Calculated properties

Formula; Symmetry; Case; Method; Result
K1 Li1 S1; P4/nmm; at 600 K; r2SCAN; "lattice thermal conductivity (kL) 1.6 W/m-K; isotopically pure κph 1.6 W/m-K; lattice thermal conductivity at a grain size of 100 nm 1.4 W/m-K; phonon thermal diffusivity Dph 0.87 mm²/s; CV 1.87 MJ/(m³ K); heat-capacity-weighted anharmonic phonon linewidth as a percentage of frequency 7.6"
inverse spinel NiIn₂S₄; Imma; at 600 K; r2SCAN; "lattice contribution to the thermal conductivity parallel to a 3.3 W/m-K; lattice thermal conductivity along [010] 3.5 W/m-K; phonon thermal conductivity parallel to c 3.5 W/m-K"